Computed values

formula; symmetry; system; theory; result
ZrNbRh₆; P6₃/mmc; (0001) surface plane; RPA, on RPBE's structures; adsorption energy of H in the RPA -0.83 eV
Fe3Pd; P4/nmm; (001) surface, sites: 1; RPA, on RPBE's structures; adsorption energy of H in the RPA -0.01 eV
ScTiN₂; R-3m; (10-14) surface plane, sites: 2; RPA, on RPBE's structures; adsorption energy of H in the RPA 0.50 eV
NiPd₃Sb₄; P2/m; (110) surface plane, sites: 2; RPA, on RPBE's structures; "adsorption energy of H in the RPA 0.02 eV; adsorption energy of CO in the RPA -0.79 eV; adsorption energy of H less that of CO in the RPA 0.81 eV"